Calculated properties

Compound; Theory; Remark; Gibbs free energy of activation at 298 K and 1 bar (one step, relative to separated reactants) [kJ mol⁻¹]; Gibbs free energy of activation at 500 K and 1 bar (one step, relative to separated reactants) [kJ mol⁻¹]; Gibbs free energy of activation at 700 K and 1 bar (one step, relative to separated reactants) [kJ mol⁻¹]
gas-phase reaction La(OMe)3 + H2O → La(OH)(OMe)2 + MeOH; ωB97M-V//PBE0-D3(BJ); "not checked against measurements; the saddle lies below the separated products; the reactants first form a complex; the barrier from the reactants' complex may be much higher"; -21; 10; 39